Calculated properties

We ran r2SCAN+rVV10 on VSnTe4 (space group P2/m) and found that its density of states within about 0.2 eV of the Fermi level is 0.624 states/eV per atom, its spin polarisation near the Fermi level is 25.28 % and its largest spin moment on one atom is 1.632 μB. When SnPbBa2O6 (space group Fm-3m) (at a pressure of 6 GPa) is calculated with DFT (r2SCAN) (remark: doubtful), the theoretical smallest direct gap is 0.410 eV. When ordered Mg0.25Cd0.75S (space group R3m) (+2.4% axial strain along [0001] at fixed cross-section) is calculated with DFT (PBEsol), the mean distance to the nearest neighbour is 2.515 Å, the shortest distance from Mg to its first shell of neighbours is 2.475 Å and the longest distance from Mg to its first shell of neighbours is 2.489 Å. We ran AM05 on ordered In0.5Ga0.25Al0.25N (space group Cm) and found that its volume is 13.1 Å³ per atom. When a sheet of Ga2SeTe2 (on the lattice of Sb2SeTe2) is calculated with DFT (r2SCAN) (remark: doubtful), the density of states within about 0.2 eV of the Fermi level is 0.491 states/eV per atom. We ran GW (G0W0@LDA) on 2H-tungsten ditelluride (space group P63/mmc) (-0.75% uniaxial deformation along [1-100]) and found that its theoretical smallest direct gap is 1.334 eV. We ran DFT (PBE) on Pd3CoSi4 (space group Pm) and found that its energy of formation is -0.53 eV per atom. When LaYO3 (lanthanum yttrium oxide) (space group P-3m1) is calculated with PBE0, the theoretical smallest direct gap is 6.040 eV. We ran DFT (PBEsol) on vacancy-ordered double perovskite PdCs2I6 (+2% uniaxial deformation along [110]) and found that its density is 5.364 g/cm³, its mean distance to the nearest neighbour is 2.966 Å, its shortest distance from Pd to its first shell of neighbours is 2.686 Å, its longest distance from Pd to its first shell of neighbours is 2.689 Å and its mean transverse strain is -0.641 %. When Ga2NiTe4 (space group P-42m) is calculated with DFT (LDA), the theoretical band gap is 0.00 eV. We ran rVV10 on WZrS4 (space group P2/m) and found that its lowest optical phonon at the zone centre (negative if imaginary) is 77.53 cm⁻¹. We ran LDA (VWN) on Ge6O (space group P-31m) and found that its density of states within about 0.2 eV of the Fermi level is 0.502 states/eV per atom. When SnFe4Ti2C (space group P4/mmm) is calculated with RPBE (remark: doubtful), the density of states within about 0.2 eV of the Fermi level is 0.270 states/eV per atom. When Ti2MnCuF11 (space group C2/m) is calculated with PBE+U, the largest spin moment on one atom is 4.670 μB. When Cd2MgPAs (space group P3m1) (+3.6% uniaxial deformation along [11-20]) is calculated with PBE+D3(BJ), the lowest optical phonon at the zone centre (negative if imaginary) is 77.43 cm⁻¹. When In3AlAs4 (space group R3m) (+0.75% biaxial strain in the (0001) plane) is calculated with DFT (PBE), the energy relative to the unstrained cell is 1.086 meV/atom and the mean in-plane stress, positive in tension is 0.824 GPa. We ran PET-OMat-S (machine-learned potential) on L12 Ga3Sc (space group Pm-3m) and found that its bulk modulus is 72 GPa. When ordered Mg0.25Zn0.75S (space group Pm) (Pm ordered phase, 33% dissimilar pairs) is calculated with PBE+D4 (remark: doubtful: it includes the strain energy of another functional's geometry), the energy relative to the Pmn21 order is 4.035 meV/atom. We ran DFT (r2SCAN) on ordered Li3OCl0.5Br0.5 (space group P4/mmm) (biaxially strained by -2% in the (001) plane) and found that its hole mass (harmonic mean over directions) is 1.178 m_e, its energy relative to the unstrained cell is 3.404 meV/atom and its mean in-plane stress, positive in tension is -2.371 GPa. We ran GLLB-SC on Li3Te4TaO12 (space group P1) (-1.5% biaxial strain in the (001) plane) and found that its mean electron mass is 1.23 electron masses. When BaTiO3 (barium titanate) (space group C2221) (biaxially strained by +0.8% in the (001) plane) is calculated with DFT (PBEsol), the hole mass (harmonic mean over directions) is 1.864 m_e, the energy relative to the unstrained cell is 1.257 meV/atom and the mean in-plane stress, positive in tension is 2.216 GPa. We ran DFT (PBE) on BiPtHg (space group P4/nmm) (at a pressure of 1.5 GPa) and found that its volume is 22.2 Å³ per atom. We ran DFT (PBE) on Ga3Al3AsP5 (space group P1) and found that its energy of formation is -0.50 eV per atom. When a sheet of SnSiS2Se2 is calculated with hybrid DFT (HSE06) (remark: doubtful), the ionization potential is 6.57 eV.